Crystal & Space group & System & Method & Remark & Result \\
\hline
monoclinic zirconium dioxide & P21/c & hydrogen-fluorine pair (H_{i}–F_{i}), minimum-energy configuration at every charge state & r2SCAN & the pair may not be bound; not checked against measurements & charge-state transition level (-2/0) referenced to the VBM 3.56 eV; dε(0/-2)/dP, referenced to the VBM 7 meV/GPa; pressure derivative of the (0/-2) level depth below the conduction-band minimum -6 meV/GPa \\
Si(110) surface with all other surface sites capped by H & - & reaction SiHCl3(g) → SiHCl2* + Cl* (dissociative adsorption) at two bonded surface atoms (bare Si and bare Si), 1.25 nm² simulation cell & transition-state theory on HSE06-D3(BJ)//r2SCAN+rVV10 with a CCSD(T) cluster correction & r2SCAN+rVV10 missed its lab check on barriers & common logarithm of the barrier-crossing frequency per free site, in s⁻¹, from the gas at 1 Torr and 400 °C 1.4; common logarithm of the barrier-crossing frequency per free site, in s⁻¹, from the gas at 1 Torr and 600 °C 1.4; common logarithm of the barrier-crossing frequency per free site, in s⁻¹, from the gas at 1 Torr and 800 °C 1.4; common logarithm of the barrier-crossing frequency per free site, in s⁻¹, from the gas at 1 Torr and 1000 °C 1.4; log10 of the surface reaction rate constant in s⁻¹, starting from the adsorbed state, at 400 °C 9.6; log10 of the surface reaction rate constant in s⁻¹, starting from the adsorbed state, at 600 °C 10.1 \\
amorphous InGaZnO4 of low density (5.53 g/cm³) & - & Zn atom (bonded to 4 O; 2.81 Å from the defect) at interstitial H (charge -1; as a hydroxyl; nearest metals Zn at 2.5 Å, Ga at 2.6 Å, In at 2.7 Å, Zn at 2.8 Å and Ga at 3.0 Å) & r2SCAN & such values missed their lab check; a learned potential made the glass; the structure isn't a minimum in HSE06; metals trap two of the electrons, and in HSE06 such forms are almost never as stable as charge +1; includes a lasting rearrangement of the glass & ⁶⁷Zn C_Q 26.8 MHz; asymmetry ηQ of the quadrupole coupling tensor 0.38 \\
4H-SiC(0001) with single-bilayer steps and hydrogen passivation everywhere but the reaction site & - & reaction SiHCl(g) → SiHCl* (addition to dangling bonds; one Si atom bonds to the bare site) at a bare C atom at a step's edge, neighbouring C site occupied by H, cell area 2.62 nm² & rev-vdW-DF2//r2SCAN+rVV10 & not checked against measurements & ΔE_rxn from the separated reactants to the product -2.28 eV \\
Ge (Fd-3m) with B on 3.12% of the Ge sites (1.4×10²¹ cm⁻³) & - & periodic array of neutral dopants, at the undoped r2SCAN lattice, no spin-orbit coupling, conduction band edge taken at L & TASK on r2SCAN geometries & the same calculation in HSE06 missed its lab check & blue shift of the absorption edge of the undoped host at the same hole concentration in jellium 0.988 eV; Drude effective mass of the pure host with as many valence-band holes on a homogeneous negative background 0.299 m0; unscreened plasma energy of the undoped host at the same hole concentration with a jellium background 2.51 eV \\
GeS2 glass & - & one He atom, at rest in the lowest-energy site of one cell, centered 3.11 Å from the nearest atom of the pristine glass, shortest contact He–S 3.15 Å & r2SCAN+rVV10 & a learned potential made the glass & Bader charge on He -0.02 e; Δr_max of the host atoms 0.04 Å; glass-network distortion energy ΔE_dist 0.00 eV \\
polar Pca2₁ Hf0.5Zr0.5O2 containing Zn on 3.12% of cation sites together with compensating O-site vacancies on 1.56% of O sites & - & cell relaxed to zero stress, single Zr16Hf15ZnO63 SQS, all units switched together through Pbcm, oxygen penetrating the cation planes & r2SCAN+rVV10 & this method missed its lab check; real films switch at far lower fields & Ec (intrinsic, max. path slope, forward) 15.3 MV/cm; intrinsic coercive field from the maximum slope of the switching path, backward 15.3 MV/cm \\
amorphous oxide of In and Ga in the atomic ratio 1:1 & - & Ga atom (bonded to 5 O; 3.23 Å from the defect) at an O vacancy holding one H (charge -1; as H on metal; the missing O was bonded to 1 In and 2 Ga; nearest metals Ga at 1.9 Å, Ga at 2.0 Å, In at 2.2 Å, In at 3.1 Å and Ga at 3.2 Å) & LAK on r2SCAN geometries & such values missed their lab check; a learned potential made the glass; it may ionize in a larger cell; metals trap two of the electrons, and in HSE06 such forms are almost never as stable as charge +1; the sign means little, as η is near 1 & ⁷¹Ga quadrupolar coupling constant C_Q -18.0 MHz \\
elementary step Al(Me-AMD)I* → Al(Me-AMD)* + I* over the Al–Ni-terminated (110) surface of NiAl & - & Me-amd: N,N'-dimethylacetamidinate & harmonic transition-state theory on r2SCAN+rVV10//rev-vdW-DF2 & the same calculation in rev-vdW-DF2 missed its lab check on barriers; the saddle has no imaginary mode on a rigid slab & 200 °C forward rate constant, log10(k/s⁻¹) 12.4; 300 °C forward rate constant, log10(k/s⁻¹) 12.6; 400 °C forward rate constant, log10(k/s⁻¹) 12.7; log₁₀(k_−1/s⁻¹), reverse step, per site with θ = 1 for each reacting adsorbate, T = 300 °C 10.0 \\
HfSiO4 glass & - & reaction Si-O + H2 → Si-H + H-O of one molecule with one Si-O bond, at one 1.62 Å bond picked for a low transition state, with the attacked Si bonded to 4 O, and the leaving O to 1 Si and 2 Hf at angles of 98° and 155° to the bond, with the molecule beside it, before it reacts & r2SCAN+rVV10 & a learned potential made the glass & Si–O distance for the scissile bond (attacked to departing atom) 1.63 Å; Si(attacked)–H(attacking, from the molecule) distance 2.60 Å; internuclear distance r between the attacking and transferred H atoms of the molecule 0.75 Å; d(O_leaving–H_transferred) 2.29 Å \\
aqueous cleavage of the Si-N bond of Si(NHSiH3)2F-NHSiH3 (a cluster model of silicon nitride) by water (helped by NH4⁺) & - & 3 additional explicit water molecules, 1 M etchant, associative mechanism & ωB97M-V/SMD//B3LYP-D4 & this method missed its lab check; ωB97M-V's Si-N barriers are far below those from measured etch rates & gas-phase electronic contribution to the activation free energy at 25 °C -34.2 kJ mol⁻¹; implicit solvation term in ΔG‡ (25 °C) 27.0 kJ mol⁻¹; ZPE correction to the activation free energy at 25 °C 15.3 kJ mol⁻¹; thermal enthalpy component of the free energy barrier at 25 °C -4.4 kJ mol⁻¹; entropic barrier −TΔS‡ at 25 °C 65.6 kJ mol⁻¹ \\
B solute atom at the [1-10]-axis Σ3 symmetric tilt CSL boundary on the (111) plane of bcc Mo & - & one solute per 0.69 nm² of boundary area & PBEsol & only its sign in r2SCAN was checked against measurements & Rice-Wang change in work of separation per solute atom, solute at its most stable site on either fracture surface (negative if embrittling) 0.88 eV \\
MoP (41-54) twin boundary (WC type) & - & - & PBEsol + Landauer transport & the same calculation in r2SCAN missed its lab check on pure metals' clean boundaries & ASR (area-specific resistance) 1.62 fΩ m²; electron reflection coefficient R (mean) 52.8 %; Landauer conductance per unit area 0.3260 ×10¹⁵ S/m² \\
bare W(110) & - & reaction MoCl5 → MoCl4* + Cl* at a full inhibitor layer of benzotriazole (bound by benzotriazole → C6H5N3*; 2.0 per nm²), 1.48 nm² cell & r2SCAN+rVV10 & not checked against measurements; the inhibitors move aside, over an unknown barrier & reaction energy before product desorption, relative to the separated reactants -5.02 eV \\
a 3-atom Pd cluster on bare monoclinic HfO2(-111) & - & unreacted with the surface & PBEsol & the same calculation in r2SCAN+rVV10 missed its lab check & energy of the heaped or upright form less the flat-lying form 0.14 eV \\
gas-phase dissociation i-C3F7OCH3⁺ → CH3OC(CF3)2 + F⁺ & - & parent molecule: heptafluoroisopropyl methyl ether & ωB97M-V//ωB97X-D3(BJ) & not checked against measurements & dissociation energy at 0 K 11.30 eV \\
Σ59 [11-2](7-13) STGB in FCC Au & - & - & PBEsol & the same calculation in r2SCAN missed its lab check; a lower structure may exist & σGB (grain boundary energy) 0.593 J m⁻² \\
aqueous complex formation ([Ca(H2O)9]^2+ + C3H2O4^2- = [Ca(C3H2O4)(H2O)7] + 2 H2O) & - & ligand, in any protonation state: malonate & r2SCAN-D4/SMD//B3LYP-D4 with no outer waters & the same calculation in ωB97M-V/SMD missed its lab check; the method's mean absolute error on like measurements is 8.8 log units & log10 of the stability constant at 25 °C 11.2 \\
CO2(ads) → CO(ads) + O(ads) on Rh(211) at an O precoverage of 15.0 nm⁻² & - & periodic surface cell of 1.07 square nanometres & rev-vdW-DF2 & this method missed its lab check on clean surfaces' barriers; the surface itself rearranges; the barrier may be too high, as the path starts above the reactants' lowest state; the layer rearranges into a higher form than its reference, and a lower one may exist; the search may have missed a lower arrangement of the layer & Ea from the adsorbed reactant 2.50 eV \\
amorphous oxide of Ga and Zn in the atomic ratio 2:1 & - & O atom (bonded to 1 Ga and 3 Zn; 3.37 Å from the defect) at interstitial H (charge +1; as a hydroxyl; nearest metals Ga at 2.4 Å, Ga at 2.5 Å, Zn at 2.8 Å, Zn at 2.9 Å and Zn at 3.3 Å) & HSE06 on r2SCAN geometries & such values missed their lab check; a learned potential made the glass; includes a lasting rearrangement of the glass & ¹⁷O QCC (C_Q) 2.64 MHz \\
amorphous In-Ga-Zn-O (In:Ga:Zn = 4:2:3) & - & O atom (bonded to 1 In, 2 Ga and 1 Zn; 3.18 Å from the defect) at an O vacancy holding two H (charge +2; as one H on metal and a hydroxyl; the missing O was bonded to 3 In; nearest metals In at 2.0 Å, In at 2.2 Å, In at 2.2 Å, Ga at 3.0 Å and Zn at 3.1 Å) & r2SCAN & such values missed their lab check; a learned potential made the glass & ¹⁷O QCC (C_Q) -1.71 MHz; asymmetry ηQ of the quadrupole coupling tensor 0.67 \\
Zr-doped wurtzite AlN with Zr on 18.8% of cation sites and charge-compensating vacancies on 6.25% of cation sites & - & cell and ions relaxed to zero stress, one Al36Zr9N48 SQS cell, single ferroelectric domain & PBEsol & not checked against measurements & elastic stiffness coefficient c11 (Voigt notation) 282 GPa; elastic stiffness coefficient c12 (Voigt notation) 126 GPa; elastic stiffness coefficient c13 (Voigt notation) 113 GPa; elastic stiffness coefficient c33 (Voigt notation) 230 GPa; elastic stiffness coefficient c44 (Voigt notation) 87 GPa \\
Pca2₁ Hf0.5Zr0.5O2 & - & (101) layer strained biaxially by +2%, random alloy modelled by a single Hf16Zr16O64 SQS, no domain walls, long axis as 1 and polarization direction as 3, fluorite taken as the nonpolar reference & r2SCAN & not checked against measurements & clamped-film piezoelectric coefficient d33,f along the film normal -2.97 pm/V \\
Cu3Al & Pmmn & jump of one host Cu atom into a neighboring Cu vacancy, 2.57 Å jump with fractional vector -0.5, -0.25, 0.17, from the 2b Cu site to the 4e Cu site, with the a axis shorter than b & RPBE & not checked against measurements & forward hop barrier 0.70 eV; reverse migration barrier 0.74 eV \\